DFT results

Task: estimate the DFT (LDA) result for SnSi3S6 (R3) (remark: doubtful: it includes the strain energy of another functional's geometry).
Answer: energy of mixing from Si2S3 and Sn2S3 in the R-3 structure -73.30 meV/atom